Calculated properties

LDA predicts that TlAgSe (P4/nmm, #129) has a softest optical mode frequency at q = 0 (negative if unstable) of 32.05 1/cm.

r2SCAN gives RbK5P2 (P3m1) a softest optical mode frequency at q = 0 (negative if unstable) of 51.37 1/cm.

MACE-MPA-0 (machine-learned potential) gives Sc3VN4 (P2/c, #13) a softest optical mode frequency at q = 0 (negative if unstable) of 101.1 1/cm.

PBEsol predicts that Hf3ScBi2As2 (P3m1, #156) has a softest optical mode frequency at q = 0 (negative if unstable) of 62.77 1/cm.

SevenNet-0 (machine-learned potential) predicts that Ti4FePd3 (P4/mmm, #123) has a softest optical mode frequency at q = 0 (negative if unstable) of 49.87 1/cm.

SevenNet-0 (machine-learned potential) predicts that Ni2CoPb (F-43m) has a softest optical mode frequency at q = 0 (negative if unstable) of 109.6 1/cm.

SevenNet-l3i5 (machine-learned potential) predicts that CoNi4 (R-3m, #166) has a softest optical mode frequency at q = 0 (negative if unstable) of 89.32 1/cm.

HSE06 gives Y3PdNiCuAl3 (P-6, #174) a softest optical mode frequency at q = 0 (negative if unstable) of 103.6 1/cm.

PET-OMAD-S (machine-learned potential) predicts that LaSH (P-6m2) has a softest optical mode frequency at q = 0 (negative if unstable) of 164.5 1/cm.

PET-OMat-S (machine-learned potential) gives Nb6Pt7 (R-3m) a softest optical mode frequency at q = 0 (negative if unstable) of 31.44 1/cm.

MACE-MPA-0 (machine-learned potential) gives GdMoO4 (I41/amd, #141) a softest optical mode frequency at q = 0 (negative if unstable) of 52.19 1/cm.

r2SCAN gives Sc5Co4Pb (P4/mmm, #123) (remark: doubtful) a softest optical mode frequency at q = 0 (negative if unstable) of 44.49 1/cm.